| Compound | Space group | Functional | E<sub>form</sub> [eV per atom] | measured |
|---|---|---|---|---|
| CsCl-type ruthenium monosilicide | Pm-3m | r²SCAN | -0.64 | RuSi (phase not stated): formation enthalpy -15.9 kcal/mol (298 K) |